Calculated properties

Compound & System & Method & Remark & Energy of solution of rock-salt SrO with formation of monoclinic ZrO₂ [eV per Sr] \\
\hline
free-standing (001) slab of polar orthorhombic (Pca21) ZrO₂ with 6 cation layers & polarization along c, 1×2 surface cell, positive and negative polar surfaces bearing 2 OH⁻ and 2 H⁺ respectively, Sr-doped (1 on Zr sites, with 1 O vacancy, per 53 Å² cell), dopants in the surface cation layer on the negative side & one-shot HSE06 on r²SCAN+rVV10 orbitals and geometries & not checked against measurements & -1.521 \\